DFT results

Formula; System; Theory; Result
orthorhombic Pca2₁ HfO₂; (001) film, biaxial in-plane strain of -1%; r²SCAN+rVV10; "effective coordination number of Hf 6.8; average first-shell bond length of Hf 2.124 Å; effective coordination number of O 3.4; average first-shell bond length of O 2.122 Å"
antipolar orthorhombic (Pbca) Hf0.5Zr0.5O2; clamped to the polar phase's (111) plane at -2% biaxial strain, in its own lowest orientation, one quasi-random Hf16Zr16O64 cell; r²SCAN+rVV10; "effective coordination number of Hf 6.8; average first-shell bond length of Hf 2.122 Å; effective coordination number of Zr 6.8; average first-shell bond length of Zr 2.134 Å; effective coordination number of O 3.4; average first-shell bond length of O 2.126 Å"